Computed values

ZnPtPd2 (P4/mmm) by HSE03 => density of states within about 0.2 eV of the Fermi level 0.697 states/eV per atom